## TaN [Fm-3m], cleavage on the (110) plane, cut between atomic planes 1.55 Å apart, with Ta and N outermost on both sides
r2SCAN results
remark: not checked against measurements; in r2SCAN the structure is unstable, or nearly so, even before it's strained; r2SCAN probably overstates the clean faces' magnetism
peak traction (in rigid separation): 38.2 GPa
opening at the peak traction: 0.49 Å

## cerium-doped cubic SrTiO$_3$ (space group Pm-3m), 6.25% Sr-site substitution, 1.0×10²¹ cm⁻³, periodically doped with neutral impurities, r2SCAN cell parameters from before doping, excluding SOC
r2SCAN results
remark: not checked against measurements; forms that distort the whole host were lower
share of the conduction band edge on Ce: 0.3 %
spin splitting of the conduction band edge (minority minus majority): 0.000 eV

## F-43m InSb containing 4.5×10²⁰ cm⁻³ of S_Sb defects (3.12% of Sb sites), neutral dopants in a periodic supercell, lattice constants fixed at the undoped r2SCAN+rVV10 values, without SOC
HSE06 on r2SCAN geometries results
remark: this method missed its lab check; the Fermi level is uncertain; the sampled k-points may miss some valleys
Fermi level above the valence band edge: 1.260 eV
rise of the absorption edge: 1.010 eV

## bare β-Si$_3$N$_4$ (0001) surface, O atom (bonded to C and Si, and to Si of the surface; O-C 1.45 Å, O-Si 1.99 Å, O-surface Si 1.65 Å) of intact adsorbed Si(OEt)4, 0.67 nm⁻² coverage
PBEsol ΔSCF on r2SCAN+rVV10 geometries results
remark: its lab check passed, but had no case like this; the surface is metastable, as it has a lower form; partly dissociated, with a bond stretched by over 18%
core-level O 1s binding energy (from the vacuum level of the adsorbate-free surface, calibrated to one measured line): 538.67 eV

## gas-phase dissociative electron attachment e⁻ + Mo(PMe3)2 → Mo(PMe3)⁻ (as loosely held pieces) + PMe3
PBE0-D3(BJ)//ωB97X-D3(BJ) results
remark: not checked against measurements
thermochemical threshold energy at 0 K: 0.77 eV

## unfunctionalized RuAl(110), ordered monolayer of the alcohol C10H5F17O (R-OH → RO* + ½ H2, R = 1H,1H,2H,2H-perfluorodecyl)
BEEF-vdW on rev-vdW-DF2 geometries results
remark: not checked against measurements; r2SCAN+rVV10's magnetism here may be an artefact; a small difference, which magnifies errors
reaction energy per added molecule (on going from 2.28 to 2.66 per nm², negative if favourable): -1.7 eV
reaction energy per added molecule (on going from 2.66 to 3.19 per nm², negative if favourable): -1.9 eV

## monoclinic zirconia, complex of carbon replacing oxygen and germanium replacing zirconium, charge -1, spin 1/2, on the O site with 4 Zr at a mean 2.21 Å, about C1 symmetry, nucleus: O with 3 Zr at 2.08 to 2.15 Å, 2.61 Å from the atom with the most spin
PBEsol on HSE06 geometries results
remark: this charge is never the stable one
isotropic ¹⁷O hyperfine coupling a: -18.6 MHz
axial ¹⁷O hyperfine coupling b (A∥ = a + 2b): -13.3 MHz
quadrupole coupling eQVzz/h of ¹⁷O: 1.13 MHz
net spin on the atom (in its Voronoi cell): 0.087 electrons

## wurtzite zinc oxide [No. 186], lead replacing zinc, global-minimum configuration found for each charge state
DD-r2SCAN results
remark: not checked against measurements
transition level above valence band (+1/0): 1.88 eV
pressure coefficient of the transition level's height above the valence band (+1/0): -1 meV/GPa
pressure coefficient of the transition level's depth below the conduction band (+1/0): 16 meV/GPa

## amorphous indium-gallium oxide (1:5 In:Ga), O atom (bonded to 3 Ga at 1.83 to 1.94 Å), defect-free, melt-quenched sample 8
r2SCAN results
remark: such values missed their lab check; a learned potential made the glass
quadrupole coupling C_Q of ¹⁷O: 4.40 MHz
field-gradient asymmetry η: 0.57

## heavily Se-doped GaAlAs$_2$ (P-4m2) with 3.12% substitution on the As sublattice (6.8×10²⁰ cm⁻³), ordered alloy, periodically repeated neutral dopants, lattice constants fixed at the undoped r2SCAN values, no SOC
LAK on r2SCAN geometries results
remark: the same calculation in HSE06 missed its lab check; the sampled k-points may miss some valleys
Fermi level above the valence band edge: 2.212 eV
rise of the absorption edge: 0.264 eV
optical effective mass of the electrons: 0.356 m_e
unscreened plasma energy: 1.63 eV

## P vacancy near the HfO$_2$/In-terminated InP(001) interface, 2.0 Å into the InP from interface 2, the lower cation-terminated (001) face of InP against HfO2, at a site bonded to 4 In
HSE06 results
remark: one site in one model
net spin moment (charge state +3): 0.00 μB
shortest distance across the vacancy, In-In (charge state +3): 3.88 Å

## normal Si–O bond near the SiO$_2$/SiC interface on the polar faces of the 4H polytype, in interface model 3, 0.2 Å into the amorphous SiO2 from interface 1, the Si face, (0001), of 4H-SiC against SiO2, total charge 0, reaction: Si-O + HF → Si-F + H-O
r2SCAN + transition-state theory with a kT/h prefactor results
remark: one path at one site in one model; not checked against measurements
log10 of the zero-point-corrected forward rate per second (at 125 °C): 3.3
log10 of the zero-point-corrected forward rate per second (at 400 °C): 7.4
log10 of the zero-point-corrected reverse rate per second (at 125 °C): -7.3
log10 of the zero-point-corrected reverse rate per second (at 400 °C): 1.2

## amorphous gallium-zinc oxide (1:1 Ga:Zn), O atom (neighbours Ga at 1.88 Å (which has 4 O), Zn at 1.93 Å (4 O), Ga at 1.96 Å (5 O)), melt-quench model no. 1, without defects, 1 eV smearing, energy calibration from the experimental ZnO peak position
LAK with a full core hole on r2SCAN geometries results
remark: not checked against measurements; a learned potential made the glass
peak cross-section of the O K-edge absorption (1st of 4 peaks): 1.26 Mb
peak cross-section of the O K-edge absorption (2nd of 4 peaks): 0.96 Mb
peak cross-section of the O K-edge absorption (3rd of 4 peaks): 0.49 Mb
peak cross-section of the O K-edge absorption (4th of 4 peaks): 0.46 Mb

## molybdenum disilicide (MoSi$_2$) [No. 139], Si_Mo–V_Mo defect complex
RPBE + transition-state theory with r2SCAN vibrations results
remark: the same calculation in r2SCAN missed its lab check on diffusion in compounds; a lower path may exist
log10 of the defect's own diffusion coefficient in cm²/s at 300 °C (along c): -51.4

## NiGa [Pm-3m], (100) surface, 17.3 Å slab, relaxed in the 1×1 cell, cut between atomic planes 1.44 Å apart, with Ga outermost on one side and Ni on the other, on the side cut with Ga outermost, for the Ni atom 1.44 Å below the outermost atom
r2SCAN results
remark: r2SCAN probably overstates the clean faces' magnetism
outward displacement from the bulk site: 0.02 Å
lateral displacement from the bulk site: 0.00 Å
Bader charge: -0.37 e
shortest Ni-Ga distance: 2.494 Å

## wurtzite gallium nitride [No. 186], complex of arsenic replacing nitrogen and manganese replacing gallium, charge +1, spin 3/2, about Cs symmetry, nucleus: Ga with 4 N at 1.94 to 1.99 Å, 3.19 Å from the atom with the most spin, mean of 2 alike
HSE06 results
remark: the isotropic part lacks core polarization
isotropic ⁶⁹Ga hyperfine coupling a: 13.5 MHz
axial ⁶⁹Ga hyperfine coupling b (A∥ = a + 2b): 0.65 MHz

## 4H-silicon carbide, complex of beryllium replacing silicon and phosphorus replacing carbon, 4H polytype, charge +1, on the Si site with 4 C at 1.89 to 1.90 Å and the C site with 4 Si at 1.89 Å, atom: Si with 3 C at 1.85 to 1.88 Å and 1 P at 2.19 Å, 2.2 Å from the defect
r2SCAN ΔSCF results
remark: such values missed their lab check; the ground state's spin is unsure; the frozen core may make Si's shifts 10 to 20% too large; less sure, as charge may have moved towards the hole
core-level Si 2p binding-energy shift (relative to the same site in the perfect crystal): 0.26 eV
core-level Si 2p binding-energy shift (relative to the mean over Si's sites in the perfect crystal): 0.28 eV
final-state (screening) part of the Si 2p shift (relative to the same site in the perfect crystal): -0.16 eV

## ferroelectric Pca2_1 HfO$_2$(001) film sandwiched between Ti-terminated TiN(111) electrodes under short-circuit conditions, 8 cation planes thick, rock-salt TiN strained to fit the film, abrupt single-domain model, polarization counted from cubic fluorite, with 1/2 O removed for each outermost cation at its top interface, polarized away from the top interface
TASK on r2SCAN+rVV10 geometries results
remark: not checked against measurements
shift of the top interface's electron barrier from the stoichiometric interface's: 0.14 eV

## Si(110), with one H on each top Si atom, etch step (*Si)Si(OH)3 + H2O(g) → *SiH + Si(OH)4(g) (H2O breaking the last Si-Si back bond; once the site has reacted with 2 H2O), 1.25 nm² cell
transition-state theory on RPBE//r2SCAN+rVV10 results
remark: r2SCAN+rVV10 missed its lab check on barriers
log10 of the rate of crossing the barrier in s⁻¹ (from the gas at 1 Torr, per free site, 25 °C): -17.8
log10 of the rate of crossing the barrier in s⁻¹ (from the gas at 1 Torr, per free site, 250 °C): -9.5
log10 of the rate of crossing the barrier in s⁻¹ (from the gas at 1 Torr, per free site, 600 °C): -5.0

## H-terminated Ge(001)-(2×1), reaction SiH3CH3(g) + H* → SiH2CH3* + H2(g) (exchange with a surface group; the two bonds swap partners) at a surface Ge atom, A = 2.56 nm² per surface cell
r2SCAN+rVV10 results
remark: not checked against measurements
activation barrier (from the adsorbed state): 2.28 eV
transition-state energy (relative to the separated reactants): 2.03 eV
reverse barrier (from the adsorbed products): 2.38 eV
overall barrier (largest rise from any state to a later one, desorption included): 2.28 eV

## the reaction AlClI2* → AlI2* + Cl* on Al/Cu-terminated η2-CuAl(001) (axes b < c < a)
r2SCAN+rVV10//rev-vdW-DF2 results
remark: the same calculation in rev-vdW-DF2 missed its lab check
activation barrier from the adsorbed reactant: 0.48 eV
energy of the transition state relative to the gas-phase reactant: -2.05 eV

## amorphous InGaZnO4 with 6.9 OH per nm², band of the antisymmetric Hf-Cl stretch of Cl bonded to Hf (one mode per cell) at the reacting site after the step O-H* + O-HfCl3* → (O)2HfCl2* + HCl (earlier: HfCl4 binds at O-H and loses Cl as HCl), 1.2 nm² cell
PBEsol results
remark: not checked against measurements; one small patch, and a learned potential made the glass; the product may have lower forms
infrared intensity (per cell, field normal to the surface): 34 km/mol

## adsorbate-free Al(111) surface, ordered monolayer of the phosphonic acid C6H7O3P (R-PO(OH)2 → RPO3H* + ½ H2, R = phenyl)
BEEF-vdW on rev-vdW-DF2 geometries results
remark: not checked against measurements; a thicker slab binds a little more weakly; a small difference, which magnifies errors
reaction energy per added molecule (on going from 3.63 to 4.15 per nm², negative if favourable): -1.5 eV
reaction energy per added molecule (on going from 4.15 to 4.84 per nm², negative if favourable): -1.3 eV

## Ru(0001)-p(2×2)-O (θ = 1/4, hcp sites), C atom (bonded to O and 2 C; one of 2 alike) of intact adsorbed acetylacetone (enol), 0.99 nm⁻² coverage
RPBE ΔSCF on r2SCAN+rVV10 geometries results
remark: not checked against measurements
core-level C 1s binding-energy shift (relative to C bonded to O and 2 C in gaseous Hacac, C-O 1.25 Å, C-C 1.43 to 1.50 Å, after adding the adsorbate-free surface's work function): -1.91 eV